DFT results

V substituting for Mn in MgMnAu2 (P4/mmm) (1 in 8) was studied in PBEsol, where its spin polarization ratio near the Fermi energy equals -6.76 % and its largest on-site spin moment equals 3.925 μ_B.
A neutral missing S atom (site 4 of 6) in Zn7S6Se (R3m, no. 160) (calculated in a cell of 42 atoms) was studied in HISS, where its theoretical largest energy gap near the Fermi level equals 2.949 eV and its theoretical energy of the lowest unoccupied state relative to the highest occupied state equals 2.949 eV.